Computed values

According to r2SCAN on r2SCAN+rVV10 geometries, a free-standing (110) film of 10 cation layers cut from zinc blende (F-43m) AlN (indexed on a 4.4 × 4.4 × 4.4 Å cell, 2×2 cell, with 5 H2O taken up on each face per 54 Å² cell) (remark: not checked against measurements) has an E − E(bulk P63mc wurtzite + free H₂O) at 0 K of -227.8 meV per cation and an energy of the crystal that it was cut from relative to the bulk wurtzite (P63mc) phase of 48.1 meV per cation.